r²SCAN gives Ba3Ni2As2H4 (space group I4/mmm) an intermediate-to-minimum plasma frequency ratio of 12.3.
GGA-PBEsol gives the cesium ruthenium platinum phosphide CsRuPt3P2 (space group P4/nmm) an intermediate-to-minimum plasma frequency ratio of 9.5.
GGA-PBEsol gives the potassium lutetium zinc germanide K2Lu3Zn6Ge4 (space group P-3m1) an intermediate-to-minimum plasma frequency ratio of 10.5.
r2SCAN+rVV10 gives the cesium platinum bismuth iodide Cs2Pt2Bi2I (space group I4/mmm) an intermediate-to-minimum plasma frequency ratio of 7.8.
r²SCAN gives the cesium cadmium arsenide Cs3Cd4As4 (space group Pmm2) an intermediate-to-minimum plasma frequency ratio of 5.7.